[PBE0-D3(BJ) on r2SCAN+rVV10 geometries] vitreous LaAlO3, one N2 molecule, at one cell's bottleneck, in a ring of 2 Al, 2 La and 4 O atoms, centred 1.54 Å from the nearest atom of the undisturbed glass, closest contact N to O 2.32 Å (remark: not checked against measurements; a learned potential made the glass; bonds of the glass change; a lower path may be missing): permeation barrier (highest point on the lowest-barrier path through the glass, relative to the free gas) = 3.22 eV, migration barrier from the lowest-energy site to the highest saddle point on the most favorable path through the glass = 2.60 eV
[r2SCAN on r2SCAN+rVV10 geometries] vitreous Y2Si2O7, one H2O molecule, at one cell's bottleneck, in a ring of 3 Y, 3 Si and 6 O atoms, centred 1.67 Å from the nearest atom of the undisturbed glass, closest contact H to O 1.72 Å (remark: not checked against measurements; a learned potential made the glass; for the intact gas, which may also react with the glass; a lower path may be missing): permeation barrier (highest point on the lowest-barrier path through the glass, relative to the free gas) = 1.46 eV, migration barrier from the lowest-energy site to the highest saddle point on the most favorable path through the glass = 2.94 eV
[r2SCAN+rVV10] amorphous SiO2 with one OH group to six Si (modelled as Si36O75H6), one CO2 molecule, at one cell's bottleneck, in a ring of 11 Si and 11 O atoms, centred 1.91 Å from the nearest atom of the undisturbed glass, closest contact O to H 2.18 Å (remark: not checked against measurements; the glass is a bond-switching model): permeation barrier (highest point on the lowest-barrier path through the glass, relative to the free gas) = 0.88 eV, migration barrier from the lowest-energy site to the highest saddle point on the most favorable path through the glass = 1.28 eV, zero-point vibrational energy correction to the permeation barrier height = 0.05 eV
[r2SCAN+rVV10] vitreous Nb2O5, one Kr atom, at one cell's bottleneck, in a ring of 6 Nb and 6 O atoms, centred 2.06 Å from the nearest atom of the undisturbed glass, closest contact Kr to O 2.77 Å (remark: not checked against measurements; a learned potential made the glass; bonds of the glass change): permeation barrier (highest point on the lowest-barrier path through the glass, relative to the free gas) = 1.33 eV, migration barrier from the lowest-energy site to the highest saddle point on the most favorable path through the glass = 1.64 eV, zero-point vibrational energy correction to the permeation barrier height = 0.02 eV
[PBE0-D3(BJ) on r2SCAN+rVV10 geometries] vitreous GeSe, one H2 molecule, at the migration bottleneck of one glass model, centred 2.4 Å from the nearest atom before gas insertion, tightest contact 2.49 Å from guest H to host Se (remark: not checked against measurements; a learned potential made the glass; the top is approximate, as no saddle converged): permeation barrier (highest point on the lowest-barrier path through the glass, relative to the free gas) = 0.23 eV, migration barrier from the lowest-energy site to the highest saddle point on the most favorable path through the glass = 0.40 eV
[r2SCAN on r2SCAN+rVV10 geometries] vitreous Na2Si2O5, one He atom, at one cell's bottleneck, in a ring of 2 Na, 5 Si and 7 O atoms, centred 1.22 Å from the nearest atom of the undisturbed glass, closest contact He to O 2.36 Å (remark: not checked against measurements; a learned potential made the glass; bonds of the glass change): permeation barrier (highest point on the lowest-barrier path through the glass, relative to the free gas) = 0.39 eV, migration barrier from the lowest-energy site to the highest saddle point on the most favorable path through the glass = 0.35 eV
[r2SCAN on r2SCAN+rVV10 geometries] amorphous ZrSiO4, one triplet O2 molecule, at one cell's bottleneck, in a ring of 5 Zr, 4 Si and 9 O atoms, centred 2.01 Å from the nearest atom of the undisturbed glass, closest contact O to O 2.44 Å (remark: not checked against measurements; a learned potential made the glass; bonds of the glass change; the search can miss sites where the gas takes an electron or reacts): permeation barrier (highest point on the lowest-barrier path through the glass, relative to the free gas) = 1.31 eV, migration barrier from the lowest-energy site to the highest saddle point on the most favorable path through the glass = 0.99 eV
[r2SCAN+rVV10] borosilicate glass with four B to 15 Si (modelled as Si30B8O72), one H2O molecule, at one cell's bottleneck, in a ring of 8 Si, 2 B and 10 O atoms, centred 2.21 Å from the nearest atom of the undisturbed glass, closest contact H to O 1.86 Å (remark: not checked against measurements; the glass is a bond-switching model; a lower path may be missing): permeation barrier (highest point on the lowest-barrier path through the glass, relative to the free gas) = 0.42 eV, migration barrier from the lowest-energy site to the highest saddle point on the most favorable path through the glass = 1.04 eV, zero-point vibrational energy correction to the permeation barrier height = 0.10 eV
[r2SCAN+rVV10] vitreous As2Se3, one He atom, at the migration bottleneck of one glass model, centred 2.08 Å from the nearest atom before gas insertion, tightest contact 2.61 Å from guest He to host Se (remark: not checked against measurements; a learned potential made the glass; a lower path may be missing): permeation barrier (highest point on the lowest-barrier path through the glass, relative to the free gas) = 0.51 eV, migration barrier from the lowest-energy site to the highest saddle point on the most favorable path through the glass = 0.48 eV, zero-point vibrational energy correction to the permeation barrier height = 0.04 eV
[rev-vdW-DF2 on r2SCAN+rVV10 geometries] vitreous ZrO2, one triplet O2 molecule, at the migration bottleneck of one glass model, centred 1.53 Å from the nearest atom before gas insertion, tightest contact 2.12 Å from guest O to host Zr (remark: not checked against measurements; a learned potential made the glass; bonds of the glass change; the search can miss sites where the gas takes an electron or reacts; for the intact gas, which may also react with the glass; the gas reacts beyond the saddle; a lower path may be missing): permeation barrier (highest point on the lowest-barrier path through the glass, relative to the free gas) = 4.20 eV
[rev-vdW-DF2 on r2SCAN+rVV10 geometries] Si44O66 model of amorphous SiOₓ with x = 1.5, one triplet O2 molecule, at one cell's bottleneck, in a ring of 6 Si and 6 O atoms, centred 1.99 Å from the nearest atom of the undisturbed glass, closest contact O to O 2.37 Å (remark: not checked against measurements; the glass is a bond-switching model; the search can miss sites where the gas takes an electron or reacts): permeation barrier (highest point on the lowest-barrier path through the glass, relative to the free gas) = 1.18 eV, migration barrier from the lowest-energy site to the highest saddle point on the most favorable path through the glass = 1.40 eV
[PBE0-D3(BJ) on r2SCAN+rVV10 geometries] vitreous GeS2, one H2O molecule (remark: not checked against measurements; a learned potential made the glass; in some cells a lower path may be missing, or what the saddle joins is unconfirmed, or the barrier is only a lower bound for its path, or one of the path's saddles is unconfirmed, so the barrier may be too low, or the top is approximate, as no saddle converged): 5-cell median of the bottleneck energy on the easiest permeation path through the glass, relative to the permeant in vacuum = -0.13 eV, activation energy for diffusion, from the most stable site to the top of the easiest path through the glass (median of 5 cells) = 0.49 eV